{"compound": "bare cubic TaN(100), distorted", "system": "surface Ta atom (bonded to 5 N, and to O of the adsorbate; 0.6 Å below the adsorbate-free surface's top heavy atom) beside intact adsorbed iPrOH, coverage 0.65 per nm²", "method": "PBEsol ΔSCF on r2SCAN+rVV10 geometries", "remark": "its lab check passed, but had no case like this; the thin slab distorts; the surface is metastable, as it has a lower form; the slab is probably too thin, so it may be 0.4 eV off; its calibration, in a metal, may not carry over", "Ta 4f7/2 core-electron binding energy (CEBE) from E_F on a scale anchored to one measured line [eV]": 23.77}
{"compound": "pristine TaC (100) facet", "system": "surface Ta atom (bonded to 5 C; 0.2 Å below the surface's top heavy atom; one of 13 alike)", "method": "RPBE ΔSCF on r2SCAN+rVV10 geometries", "remark": "its lab check passed, but had no case like this; its calibration, in a metal, may not carry over", "Ta 4f7/2 core-electron binding energy (CEBE) from E_F on a scale anchored to one measured line [eV]": 23.36}
{"compound": "bare a-InGaZnO4 surface", "system": "Ta atom (bonded to 5 N, and to O of the surface) of intact adsorbed Ta(NMe2)5, adsorbed at a surface density of 0.86 × 10¹⁴ per cm²", "method": "HSE06 ΔSCF on r2SCAN+rVV10 geometries", "remark": "its lab check passed, but had no case like this; one small patch, and a learned potential made the glass; partly dissociated, with a bond stretched by over 18%; its calibration, in a metal, may not carry over; at best metastable, as a reacted form is lower; a bond of the surface opens; less sure for a transition metal in a compound", "binding energy E_b of the tantalum 4f7/2 level with respect to the vacuum level of the surface without adsorbates (calibrated to one measured line) [eV]": 30.69}
{"compound": "clean (0001) surface of ruthenium", "system": "Ta atom (bonded to 5 F, and to Ru of the surface) of intact adsorbed TaF5, adsorbed at a surface density of 0.99 × 10¹⁴ per cm²", "method": "RPBE ΔSCF on r2SCAN+rVV10 geometries", "remark": "its lab check passed, but had no case like this; its calibration, in a metal, may not carry over; less sure for a transition metal in a compound", "Ta 4f7/2 core-electron binding energy (CEBE) from E_F on a scale anchored to one measured line [eV]": 25.47}
{"compound": "clean (110) surface of tungsten", "system": "Ta atom (in C8H24N4Ta; bonded to 4 N, and to 2 W of the surface) of reacted Ta(NMe2)5 (split into C8H24N4Ta (on W) and C2H6N (on W)), adsorbed at a surface density of 0.88 × 10¹⁴ per cm²", "method": "PBEsol ΔSCF on r2SCAN+rVV10 geometries", "remark": "its lab check passed, but had no case like this; its calibration, in a metal, may not carry over; other products may be lower; less sure for a transition metal in a compound", "Ta 4f7/2 core-electron binding energy (CEBE) from E_F on a scale anchored to one measured line [eV]": 23.22}
{"compound": "clean (111) surface of rhodium", "system": "Ta atom (bonded to 5 F, and to Rh of the surface) of intact adsorbed TaF5, adsorbed at a surface density of 1.01 × 10¹⁴ per cm²", "method": "r2SCAN ΔSCF on r2SCAN+rVV10 geometries", "remark": "its lab check passed, but had no case like this; its calibration, in a metal, may not carry over; less sure for a transition metal in a compound", "Ta 4f7/2 core-electron binding energy (CEBE) from E_F on a scale anchored to one measured line [eV]": 26.09}
{"compound": "CoSi2(111) (bare, Si-Co-Si termination)", "system": "Ta atom (bonded to 5 N) of intact adsorbed Ta(NMe2)5, adsorbed at a surface density of 0.91 × 10¹⁴ per cm²", "method": "RPBE ΔSCF on r2SCAN+rVV10 geometries", "remark": "its lab check passed, but had no case like this; its calibration, in a metal, may not carry over; at best metastable, as a reacted form is lower; less sure for a transition metal in a compound", "Ta 4f7/2 core-electron binding energy (CEBE) from E_F on a scale anchored to one measured line [eV]": 24.60}
{"compound": "clean (100) surface of silicon with p(2×2) ordering of buckled dimers", "system": "Ta atom (in C8H24N4Ta; bonded to 4 N, and to Si of the surface) of reacted Ta(NMe2)5 (split into C6H18N3Ta (on Si) and 2 × C2H6N (on Si)), adsorbed at a surface density of 0.85 × 10¹⁴ per cm²", "method": "PBEsol ΔSCF on r2SCAN+rVV10 geometries", "remark": "its lab check passed, but had no case like this; its calibration, in a metal, may not carry over; other products may be lower; less sure, as electrons probably drifted into a level that the hole pulls down; less sure for a transition metal in a compound", "binding energy E_b of the tantalum 4f7/2 level with respect to the vacuum level of the surface without adsorbates (calibrated to one measured line) [eV]": 29.67}
{"compound": "clean (001)-oriented C54 TiSi2 surface", "system": "Ta atom (bonded to 5 Cl, and to 2 Si and 2 Ti of the surface) of intact adsorbed TaCl5, adsorbed at a surface density of 0.64 × 10¹⁴ per cm²", "method": "RPBE ΔSCF on r2SCAN+rVV10 geometries", "remark": "its lab check passed, but had no case like this; the thin slab distorts; the surface is metastable, as it has a lower form; its calibration, in a metal, may not carry over; at best metastable, as a reacted form is lower; less sure for a transition metal in a compound", "Ta 4f7/2 core-electron binding energy (CEBE) from E_F on a scale anchored to one measured line [eV]": 23.49}
{"compound": "Si3N4(0001) (β phase, NH2: 6.0 nm⁻², NH: 6.0 nm⁻²)", "system": "Ta atom (in C8H24N4Ta; bonded to 4 N, and to N of the surface) of the adsorbed product of the step N-H* + Ta(NMe2)5 → N-Ta(NMe2)4* + HNMe2, adsorbed at a surface density of 0.67 × 10¹⁴ per cm²", "method": "PBEsol ΔSCF on r2SCAN+rVV10 geometries", "remark": "its lab check passed, but had no case like this; its calibration, in a metal, may not carry over; the product may have lower forms; less sure for a transition metal in a compound", "binding energy E_b of the tantalum 4f7/2 level with respect to the vacuum level of the surface without adsorbates (calibrated to one measured line) [eV]": 28.06}
{"compound": "pristine RuAl (110) facet", "system": "Ta atom (in Cl4Ta; bonded to 4 Cl, and to 2 Ru and 2 Al of the surface) of reacted TaCl5 (split into Cl4Ta (on Al and Ru) and Cl (on Al and Ru)), adsorbed at a surface density of 1.00 × 10¹⁴ per cm²", "method": "r2SCAN ΔSCF on r2SCAN+rVV10 geometries", "remark": "its lab check passed, but had no case like this; its calibration, in a metal, may not carry over; other products may be lower; less sure for a transition metal in a compound", "Ta 4f7/2 core-electron binding energy (CEBE) from E_F on a scale anchored to one measured line [eV]": 24.26}
{"compound": "clean (110) surface of tantalum", "system": "surface Ta atom (bonded to H and 10 Ta; level with the adsorbate-free surface's top heavy atom; one of 2 alike) beside reacted HCl (split into Cl (on Ta) and H (on Ta)), adsorbed at a surface density of 0.81 × 10¹⁴ per cm²", "method": "RPBE ΔSCF on r2SCAN+rVV10 geometries", "remark": "other products may be lower", "Ta 4f7/2 core-electron binding energy (CEBE) from E_F on a scale anchored to one measured line [eV]": 21.90, "Ta 4f7/2 binding energy shift relative to the substrate peak [eV]": 0.33}
{"compound": "clean (110) surface of molybdenum", "system": "Ta atom (in Cl4Ta; bonded to 4 Cl, and to 4 Mo of the surface) of the adsorbed product of the step TaCl5 → TaCl4* + Cl*, adsorbed at a surface density of 0.89 × 10¹⁴ per cm²", "method": "RPBE ΔSCF on r2SCAN+rVV10 geometries", "remark": "its lab check passed, but had no case like this; its calibration, in a metal, may not carry over; the product may have lower forms; less sure for a transition metal in a compound", "Ta 4f7/2 core-electron binding energy (CEBE) from E_F on a scale anchored to one measured line [eV]": 23.14}
{"compound": "gaseous (tert-butylimido)tris(dimethylamido)tantalum (Ta(NtBu)(NMe2)3)", "system": "Ta atom (bonded to 4 N), molecule in isolation", "method": "RPBE ΔSCF on r2SCAN+rVV10 geometries", "remark": "its lab check passed, but lacked some of these elements; its calibration, in a metal, may not carry over; less sure for a transition metal in a compound", "Ta 4f7/2 ionization potential (IP, relative to vacuum, aligned to one experimental line) [eV]": 28.66}
{"compound": "gaseous pentamethoxotantalum (Ta(OMe)5)", "system": "Ta atom (bonded to 5 O), molecule in isolation", "method": "HSE06 ΔSCF on r2SCAN+rVV10 geometries", "remark": "its lab check passed, but lacked some of these elements; its calibration, in a metal, may not carry over; less sure for a transition metal in a compound", "Ta 4f7/2 ionization potential (IP, relative to vacuum, aligned to one experimental line) [eV]": 31.46}
{"compound": "amorphous Al2O3 with 7.2 OH per nm²", "system": "Ta atom (in C10H31N5Ta; bonded to 5 N, and to O of the surface) of reacted Ta(NMe2)5 (turned into C10H31N5Ta (with H from the slab, on O)), coverage 0.45 per nm²", "method": "HSE06 ΔSCF on r2SCAN+rVV10 geometries", "remark": "its lab check passed, but had no case like this; one small patch, and a learned potential made the glass; the surface is metastable, as it has a lower form; its calibration, in a metal, may not carry over; other products may be lower; less sure for a transition metal in a compound", "binding energy E_b of the tantalum 4f7/2 level with respect to the vacuum level of the surface without adsorbates (calibrated to one measured line) [eV]": 29.84}
{"compound": "dried amorphous SiO2, with strained, exposed Si and 1.4 free OH per nm²", "system": "Ta atom (in Cl5Ta; bonded to 5 Cl, and to O of the surface) of reacted TaCl5 (inserted into a surface Si-O bond), coverage 0.69 per nm²", "method": "r2SCAN ΔSCF on r2SCAN+rVV10 geometries", "remark": "its lab check passed, but had no case like this; one small patch, and a learned potential made the glass; the surface is metastable, as it has a lower form; its calibration, in a metal, may not carry over; other products may be lower; less sure for a transition metal in a compound", "binding energy E_b of the tantalum 4f7/2 level with respect to the vacuum level of the surface without adsorbates (calibrated to one measured line) [eV]": 32.77}
{"compound": "hydroxylated m-HfO2(-111) with terminal and bridging OH coverages of 2.3 and 2.3 nm⁻²", "system": "Ta atom (bonded to 5 N, and to O of the surface) of intact adsorbed Ta(NMe2)5, adsorbed at a surface density of 0.76 × 10¹⁴ per cm²", "method": "PBEsol ΔSCF on r2SCAN+rVV10 geometries", "remark": "its lab check passed, but had no case like this; its calibration, in a metal, may not carry over; at best metastable, as a reacted form is lower; less sure for a transition metal in a compound", "binding energy E_b of the tantalum 4f7/2 level with respect to the vacuum level of the surface without adsorbates (calibrated to one measured line) [eV]": 28.63}
{"compound": "pristine TiN (100) facet", "system": "Ta atom (bonded to 5 Cl, and to N of the surface) of intact adsorbed TaCl5, adsorbed at a surface density of 0.86 × 10¹⁴ per cm²", "method": "PBEsol ΔSCF on r2SCAN+rVV10 geometries", "remark": "its lab check passed, but had no case like this; its calibration, in a metal, may not carry over; less sure for a transition metal in a compound", "Ta 4f7/2 core-electron binding energy (CEBE) from E_F on a scale anchored to one measured line [eV]": 24.03}
{"compound": "clean (111) surface of iridium", "system": "Ta atom (in Cl4Ta; bonded to 4 Cl, and to 3 Ir of the surface) of the adsorbed product of the step TaCl5 → TaCl4* + Cl*, adsorbed at a surface density of 0.98 × 10¹⁴ per cm²", "method": "r2SCAN ΔSCF on r2SCAN+rVV10 geometries", "remark": "its lab check passed, but had no case like this; its calibration, in a metal, may not carry over; the product may have lower forms; less sure for a transition metal in a compound", "Ta 4f7/2 core-electron binding energy (CEBE) from E_F on a scale anchored to one measured line [eV]": 24.47}